{"compound": "Ra2LuSbO6", "space_group": "Fm-3m, cubic", "method": "DFT (r2SCAN)", "mean energy of the longitudinal polar phonons [meV]": 59}